DFT results

When Ir substituting for Co in CoSi4 (space group P3121) (1 in 6) is calculated with N12, the N(E) within ~0.4 eV of EF is 0.260 states/eV per atom.

When a (1 0 0)-oriented CsRbSb₂S₄ surface (space group C2, #5) (slab thickness = 15.8 Å) is calculated with optPBE-vdW, the electron affinity (EA) is 2.68 eV.

When Ti₄SnBiN₂ (space group P6̄m2, #187) is calculated with r²SCAN, the formation enthalpy is -1.06 eV/atom.

We ran r²SCAN+rVV10 on the (10-11) surface of ZrCr6Ge6 (space group P6/mmm) (3.8 Å film) and found that its WF is 4.69 eV.

We ran r²SCAN on a neutral Ni vacancy (13-fold site) in Ni6In2C (space group P4/mmm) (36-atom cell) and found that its mean radial shift ⟨Δr⟩ of the defect's first neighbours (negative if inward) is 0.086 Å and its maximum host-atom displacement is 0.120 Å.

We ran PET-OMat-S (machine-learned potential) on a neutral calcium self-interstitial (Caᵢ) in Ca₂Au₃InGa₄ (space group P4̄m2, #115) (30 atoms per supercell, pure elements as reference) and found that its defect formation enthalpy ΔHf is 0.78 eV.

When Cl substituting for N in MnN (space group Fm-3m) (1 in 16) is calculated with PBEsol (remark: not the ground state), the cell length a is 4.102 Å, the ⟨dNN⟩ (dopant site, 6-fold coordination) is 2.273 Å and the relative change in volume per atom is 4.728 %.

When the (100) surface of PtTe5 (space group P2/m) (5.1 Å film) is calculated with HISS, the calculated energy gap is 0.00 eV.

When an aluminum substitutional on tin (AlSn) in Cs₂SrSn₂S₄ (space group C2/m, #12) (1/6 substitution) is calculated with HSE06, the calculated largest spacing between adjacent energy levels near the Fermi level is 0.739 eV and the calculated electronic gap between occupied and empty levels is 0.000 eV.

We ran r²SCAN on the (110) surface of HfPdAgAl (space group F-43m) (9.1 Å film) and found that its mean nearest-neighbour (NN) spacing is 2.640 Å, its film thickness (nucleus to nucleus) is 8.210 Å and its minimum distance between any two atoms is 2.510 Å.

We ran PBEsol on a neutral iridium vacancy defect (VIr) in Ir₂ZnAl (space group P4/mmm, #123) (32 atoms per supercell) and found that its N(E) within ~0.4 eV of EF is 0.361 states/eV per atom.

When a (1 0 0)-oriented SrNiGe₃ surface (space group I4mm, #107) (slab thickness = 8.7 Å) is calculated with HSE06 (remark: doubtful), the N(E) within ~0.2 eV of EF is 0.316 states/eV per atom.